DFT results

Calculations on the reaction Sc(C2H4)Br2* → ScBr2* + C2H4* on Al/Sc-terminated Al3Sc(111) with harmonic transition-state theory on rev-vdW-DF2 (remark: this method missed its lab check on barriers) yield a log10 k$_{fwd}$ (s⁻¹) at 200 °C of 8.8, a log10 k$_{fwd}$ (s⁻¹) at 300 °C of 9.8, a log10 k$_{fwd}$ (s⁻¹) at 400 °C of 10.5 and a log10 of the reverse rate constant in s⁻¹ at 300 °C, per site at unit coverages of 10.2.

With DFT (LDA), we obtain for rock salt Al0.83Sc0.17N with La on 2.08% of the cation sites (stress-free, one quasi-random Al39Sc8LaN48 cell) (remark: not checked against measurements) a lattice constant a of 4.136 Å.

With DFT-HSE06, we obtain for Mn interstitial migration in monoclinic gallium oxide (path: the lowest for long-range travel along one line, charge +2) (remark: a rival form or path lies close; the supercell may bias an open shell's anisotropy; not checked against measurements) a ΔP$_{min}$, lowest principal value of the transition-state elastic dipole tensor less the orientational average of the ground-state one (P > 0 for expansion) of -18.3 eV, a middle eigenvalue of ΔP = P$_{saddle}$ − ⟨P$_{ground}$ state⟩, with ⟨ ⟩ the average over orientations (positive for lattice expansion) of -3.7 eV and a largest principal value of the saddle-point elastic dipole tensor relative to the orientationally averaged ground-state dipole tensor (positive for lattice expansion) of 6.0 eV.

With DFT-r2SCAN, we obtain for P42/mnm SnO$_{2}$ with [Cl_O] = 1.7×10²¹ cm⁻³ (3.12% of O sites) (periodic array of neutral dopants, at the undoped r2SCAN lattice, a competing form, site symmetry m) (remark: not checked against measurements) an energy relative to the preferred form with site symmetry mm2 of 0.00 eV, a mean NN distance d$_{NN}$ of Cl of 2.392 Å, a shortest distance from Cl to an atom in its first coordination shell of 2.361 Å, a largest distance from Cl to a nearest neighbor of 2.407 Å and a displacement Δr of Cl relative to the host lattice site of 0.20 Å.

With optB88-vdW//rev-vdW-DF2, we obtain for the dissociation step *COOH → *CO + *OH on the (211) facet of Ir (remark: the same calculation in rev-vdW-DF2 missed its lab check) an activation energy from the adsorbed reactant of 0.40 eV.

Calculations on the reaction [C6H6N]* + MoOCl4 → Cl* + [C6H6N]MoOCl3 at a full inhibitor layer of aniline (bound by aniline + OH* → C6H6N* + H2O; 4.5 per nm²), less one molecule per cell, on amorphous Al$_{2}$O$_{3}$ with 7.2 OH per 100 Å² of surface (lateral cell area 1.11 nm², under 10 Pa of gas) with transition-state theory on optB88-vdW//r²SCAN+rVV10 (remark: not checked against measurements; from a constrained structure, not a true saddle; one patch of a glass that a learned potential made; the slab has a lower form; with estimated vibrations) yield a log10 of net reaction events per site per second at 250 °C, disregarding competing reactions of 3.4, a log10 of net reaction events per site per second at 400 °C, disregarding competing reactions of 2.6 and a log10 of net reaction events per site per second at 550 °C, disregarding competing reactions of 2.1.

With rev-vdW-DF2, we obtain for the surface dissociation step SiCl$_{2}$I$_{2}$* + * → SiCl$_{2}$I* + I* on Co/Si-terminated CoSi(100) a Si-I bond length in the transition state (breaking bond) of 2.62 Å, a magnitude of the imaginary vibrational wavenumber at the saddle point, slab kept rigid of 49 cm^-1, a transition-state net Bader charge of the adsorbate of -0.10 e and a ZPE difference between transition state and initial state of -0.02 eV.

Calculations on the dipolar dissociation (DD) channel e⁻ + ScBr$_{2}$(NH$_{2}$) → Br⁻ + [ScBr(NH$_{2}$)]⁺ + e⁻ (gas phase) with CCSD(T)//ωB97X-D3(BJ) (remark: not checked against measurements) yield a thermochemical onset at 0 K of 7.91 eV.

With CCSD(T)//PBE0-D3(BJ), we obtain for the gas-phase reaction LaF2 → LaF + F (remark: not checked against measurements) a bond-breaking enthalpy at 298 K of 622.4 kJ/mol.

With DFT-r2SCAN, we obtain for an extra V atom in amorphous Ti42C17N41 (relaxed from the largest voids, mean over sites) (remark: a learned potential made the glass) a Bader charge of V at the saddle point of the lowest-barrier hop of 1.36 e, a volume enclosed by the zero-flux surfaces around V at the lowest-barrier hop's saddle point of 10.7 Å³, a magnetic moment of V at the saddle point of the lowest-barrier hop of 1.40 μB and a distance between V and the closest neighboring atom at the saddle point of the lowest-barrier jump of 1.98 Å.

Calculations on the reaction Bi (adatom) + As (top layer) → Bi (top layer) + As (adatom) (an adatom's exchange into the top layer) on clean AlAs(110) (1.36 nm² cell) with transition-state theory on RPBE//r²SCAN+rVV10 (remark: not checked against measurements; a lower path may exist) yield a log₁₀ of the first-order rate constant for barrier crossing at 400 °C, in s⁻¹ of 0.4, a log₁₀ of the first-order rate constant for barrier crossing at 550 °C, in s⁻¹ of 2.6 and a log₁₀ of the first-order rate constant for barrier crossing at 700 °C, in s⁻¹ of 4.1.

Calculations on a Si dangling bond (backed by three C) near the interface of Al2O3 on 4H-SiC(0001) (0.8 Å into the 4H-SiC from interface 1, the Si face, (0001), of 4H-SiC against Al2O3, total charge +1, reaction: Si-H + H on an anion → bare Si + H2) with HISS (remark: one path at one site in one model; the same calculation in HSE06 missed its lab check) yield a forward energy barrier of 1.80 eV, an activation energy for the reverse reaction, E$_{a}$,r of 0.09 eV and an energy difference between final and initial states, E$_{f}$ − E$_{i}$ of 1.71 eV.